We ran GGA-PBEsol on the band of the antisymmetric C-H stretch of CH3 bonded to N (the highest in wavenumber of 3 such; 9 modes per cell) at the reacting site after the step Hf(NMe2)4 → Hf(NMe2)3* + NMe2* on p(2×2)-O on Ru(0001) at a quarter monolayer in hcp hollows (simulation cell of 1.0 nm²) (remark: not checked against measurements; the product may have lower forms) and found that its IR intensity per cell from the dynamic dipole normal to the surface is 9.3 km/mol. When the band of the antisymmetric N-H stretch of weakly hydrogen-bonded NH2 bonded to Si (5 modes per cell) at the reacting site after the step N-H* + MoF6 → N-MoF5* + HF on β-Si3N4(0001) with 6.0 NH2 and 6.0 NH per nm² (1.5 nm² cell) is calculated with r2SCAN+rVV10 (remark: not checked against measurements; other bonds also changed, which the equation doesn't show; the product may have lower forms), the IR intensity per cell from the dynamic dipole normal to the surface is 14 km/mol. When the band of the bend of CH bonded to two C (the 6th highest in wavenumber of 6 such; 2 modes per cell) at the reacting site after the step RuCp2 → Ru(C5H5)* + C5H5* on bare Al(111) (1.1 nm² cell) is calculated with GGA-PBEsol (remark: not checked against measurements; the product may have lower forms), the IR intensity per cell from the dynamic dipole normal to the surface is 36 km/mol. When the band of the symmetric Si-C stretch of CH3 bonded to Si (mixed with the symmetric Si-O stretch of O bonded to two Si; motion of the slab's own bonds; one mode per cell) at the reacting site after the step O-H* + SiMe3Cl → O-SiMe2Cl* + CH4 on alpha-cristobalite SiO2 (101) surface carrying 4.9 × 10¹⁴ single silanols/cm² (simulation cell of 1.6 nm²) is calculated with rev-vdW-DF2 (remark: not checked against measurements; the product may have lower forms; less sure, as it couples to atoms that were held), the IR intensity per cell from the dynamic dipole normal to the surface is 2.0 km/mol. When the band of the rock of CH3 bonded to C (the highest in wavenumber of 3 such; one mode per cell) at the reacting site after the step O-AlMe(OiPr)* + H2O → O-Al(OH)(OiPr)* + CH4 (earlier: AlMe2(OiPr) monomer binds at O-H and loses Me as CH4) on a-InGaZnO4 surface at a coverage of 6.9 OH/nm² (simulation cell of 1.2 nm²) is calculated with GGA-PBEsol (remark: not checked against measurements; one small patch, and a learned potential made the glass; the product may have lower forms), the IR intensity per cell from the dynamic dipole normal to the surface is 0.5 km/mol. We ran rev-vdW-DF2 on the band of the symmetric Mo-O stretch of O bonded to Hf and Mo (one mode per cell) at the reacting site after the step O-MoO2Cl* + H2O → O-MoO2(OH)* + HCl (earlier: MoO2Cl2 binds at O-H and loses Cl as HCl) on hydroxylated (-111) surface of monoclinic HfO2 with 2.3 terminal OH/nm² and 2.3 bridging OH/nm² (simulation cell of 1.3 nm²) (remark: not checked against measurements; the product may have lower forms) and found that its IR intensity per cell from the dynamic dipole normal to the surface is 24 km/mol. We ran GGA-PBEsol on the band of the O-H stretch of hydrogen-bonded OH bonded to Si (2 modes per cell) at the reacting site after the step O-H* + MoO2Cl2 → O-MoO2Cl* + HCl on fully OH-passivated Si(111) (one group on each first-layer atom) (simulation cell of 1.2 nm²) (remark: not checked against measurements; an idealized termination; the product may have lower forms; rough, from few k-points) and found that its per-cell infrared absorption intensity summed over x and y in the surface plane is 1600 km/mol. When the band of the O-H stretch of hydrogen-bonded OH bonded to two Al and Ru (the lower in wavenumber of 2 such; one mode per cell) at the reacting site after the step O-H* + RuCp2 → O-Ru(C5H5)* + CpH on hydroxylated α-Al2O3(0001) (15.3 bridging OH/nm²) (simulation cell of 1.4 nm²) is calculated with GGA-PBEsol (remark: not checked against measurements; the product may have lower forms), the IR intensity per cell from the dynamic dipole normal to the surface is 12 km/mol. We ran GGA-PBEsol on the band of the bend of GeH bonded to Ge and two Si (mixed with the bend of GeH bonded to two Ge and Si; 4 modes per cell) on H-terminated Si0.5Ge0.5(100)-(2×1) (one H per dimer atom) (simulation cell of 1.2 nm²) (remark: not checked against measurements; one random arrangement of the alloy) and found that its IR intensity per cell from the dynamic dipole normal to the surface is 0.7 km/mol. When the band of the rock of CH2 bonded to C and Ir (mixed with the rock of CH3 bonded to C; 2 modes per cell) at the reacting site after the step ZnEt* → Zn* + Et* (earlier: ZnEt2 dissociates at its bond to Et) on clean Ir(111) (simulation cell of 1.0 nm²) is calculated with GGA-PBEsol (remark: not checked against measurements; the product may have lower forms), the IR intensity per cell from the dynamic dipole normal to the surface is 0.0 km/mol. We ran GGA-PBEsol on the band of the in-plane vibration of H bonded to three Rh (mixed with the up-and-down vibration of H bonded to three Rh; the higher in wavenumber of 2 such; one mode per cell) at the reacting site after the step SiH2Cl* → SiH2* + Cl* (earlier: SiH2Cl2 dissociates at its bond to Cl) on bare Rh(111) (1.0 nm² cell) (remark: not checked against measurements; the product may have lower forms) and found that its IR intensity per cell from the dynamic dipole normal to the surface is 0.4 km/mol. We ran GGA-PBEsol on the band of the antisymmetric C-H stretch of CH3 bonded to C (7 modes per cell) at the reacting site after the step Hf(NEtMe)4 → Hf(NEtMe)3* + NEtMe* on clean germanium (100) surface with p(2×2) dimer buckling (simulation cell of 1.3 nm²) (remark: not checked against measurements; another conformer than in r2SCAN+rVV10; the product may have lower forms) and found that its IR intensity per cell from the dynamic dipole normal to the surface is 11 km/mol. We ran rev-vdW-DF2 on the band of the bend of OH bonded to three La (mixed with the bend of OH bonded to two La; the 2nd highest in wavenumber of 3 such; 2 modes per cell) at the reacting site before the step O-H* + MoO2Cl2 → O-MoO2Cl* + HCl on hydroxylated hexagonal La2O3(0001) with 10.0 × 10¹⁴ OH per cm² (simulation cell of 1.2 nm²) (remark: not checked against measurements; one of several forms of this termination) and found that its IR intensity per cell from the dynamic dipole normal to the surface is 33 km/mol. We ran r2SCAN+rVV10 on the band of the C-H stretch of CH3 bonded to Mo and Si (the highest in wavenumber of 3 such; 2 modes per cell) at the reacting site after the step SiHMe3 → SiMe3* + H* on clean Mo(110) (simulation cell of 1.1 nm²) (remark: not checked against measurements; the product may have lower forms) and found that its IR intensity per cell from the dynamic dipole normal to the surface is 6.0 km/mol. When the band of the antisymmetric C-H stretch of CH3 bonded to N (3 modes per cell) at the reacting site after the step SiMe3(NMe2) → SiMe3* + NMe2* on W(110), with half a layer of O in threefold hollows (2×1) (1.1 nm² cell) is calculated with rev-vdW-DF2 (remark: not checked against measurements; the product may have lower forms), the IR intensity per cell from the dynamic dipole normal to the surface is 5.8 km/mol.